SiO2/Si(111), Si atom (bonded to 1 H at 1.61 Å and 3 Si at 2.35 to 2.37 Å; bonded to the added H; 1.5 Å into the Si from the interface) at interstitial H (charge +1; 0.7 Å into the Si from the interface) in a stack by HSE06 ΔSCF (remark: atoms' shifts narrowly missed their lab check; one small model of the interface; the frozen core made Si's shifts 12% too large in test molecules) => Si 2p CLS vs. the average BE inside defect-free Si 1.12 eV